Simulation summary

HSE06-D3(BJ)//r2SCAN+rVV10 with a ωB97M-V cluster correction gives the etch step (*Ge)SiI3 + HCl(g) → *GeH + SiI3Cl(g) (HCl breaking the last Si-Ge back bond) on hydrogen-terminated germanium (111) with one Ge-H bond per top-layer atom (supercell cross-section 1.25 nm²) (remark: r2SCAN+rVV10 missed its lab check on barriers) a forward barrier from the adsorbed state of 2.38 eV, a transition state energy E$_{TS}$ referenced to the free reactants of 2.15 eV, a reverse barrier from the adsorbed products of 2.62 eV and a largest forward energy span between any two states of the reaction profile, including desorption of 2.38 eV.

RPBE//r2SCAN+rVV10 predicts that the reaction N-H* + Mn(iPr-amd)2 → N-Mn(iPr-amd)* + HiPr-amd (first ligand exchange; iPr-amd = N,N'-diisopropylacetamidinato) on (0001) surface of β-Si$_3$N$_4$ covered by 6.0 NH$_2$ and 6.0 NH per nm² (periodic surface cell, 1.50 nm²) (remark: r2SCAN+rVV10 missed its lab check on barriers; a higher saddle may lie on the way) has an E$_a$ (relative to the adsorbed state) of 0.99 eV, a relative energy of the transition state (zero = separated reactants) of 2.50 eV, a reverse barrier from the adsorbed products of 0.34 eV and a maximum uphill energy along the full pathway through desorption, from any state to any later one of 2.50 eV.

r2SCAN+rVV10 predicts that the etch step F(g) → F (on the site's own Ge), with the surface's Ge-Si and Ge-F parted, and Si-F formed (the first reaction of F• near the Ge-Si back bond of (*Si)GeF3; once the site has reacted with 2 F2) on Si$_{0.5}$Ge$_{0.5}$(100)-(2×1) surface, each dimer atom capped by one F (at a site where one Ge atom starts bonded to F at 1.70, F at 1.75, F at 1.75, F at 2.28, Si at 2.37 Å, 1.22 nm² cell) (remark: this method missed its lab check on barriers; another bond may react more easily; no saddle was found; one random arrangement of the alloy; semilocal DFT tends to lower or remove radicals' barriers) has an E$_{TS}$ − E$_{IS}$ of 0.00 eV.

HSE06-D3(BJ)//r2SCAN+rVV10 with a CCSD(T) cluster correction predicts that the etch step (*O)SiF3 + H2O(g) → *OH + SiF3(OH)(g) (H2O breaking the last Si-O back bond; once the site has reacted with 1 HF) on α-quartz SiO2(0001) with 9.7 F per nm² (1.44 nm² cell) (remark: r2SCAN+rVV10 missed its lab check on barriers) has a forward barrier from the adsorbed state of 1.35 eV, a transition state energy E$_{TS}$ referenced to the free reactants of 1.07 eV and a reverse barrier from the adsorbed products of 1.34 eV.